DFT results

Formula & Space group & System & Method & D(E) averaged from about 0.4 eV below to about 0.4 eV above E_F [states/eV per atom] \\
\hline
SnPt3Se8 & P-3m1 & point defect V_Pt[0] (site 2 of 2), 36-atom supercell & r²SCAN+D3(BJ)-ATM+SOC & 0.300 \\
Nb7Pt & R-3m & Pd substituting for Pt, 1 in 4 & DFT-HSE06 & 0.615 \\
HfZr3TiN5 & I4mm & point defect O_N (next to 1 Hf, 1 Ti and 4 Zr), with 10% oxygen & DFT-PBEsol & 0.368 \\
La4PtPd3 & Pmm2 & point defect Pd_Pt[0], 32-atom supercell & DFT-HSE06 & 0.646 \\